Computed values

unsaturated Si bond with three Si back-bonds near the SiO2/Si0.75Ge0.25(001) interface, Si0.75Ge0.25 being strained to Si, 0.8 Å into the Si0.75Ge0.25 from interface 2, total charge 0, reaction: Si• + NH3 → Si-NH2 + H
functional: HSE06
remark: one path at one site in one model; the bonds that change differ from those named; the released atom ends up bonded, not free; not checked against measurements
energy of the initial state relative to the neutral dangling bond alone and NH3 in the gas: -0.38 eV
energy of the transition state relative to the neutral dangling bond alone and NH3 in the gas: 1.42 eV

a Si dangling bond (backed by two O and one Si) near the interface of SiO2 on Si(110), 1.4 Å into the amorphous SiO2 from interface 1, total charge 0, reaction: Si• + NH3 → Si-NH2 + H
functional: r²SCAN
remark: one path at one site in one model; the released atom ends up bonded, not free; an end point may not be fully relaxed; not checked against measurements
energy of the initial state relative to the neutral dangling bond alone and NH3 in the gas: 0.22 eV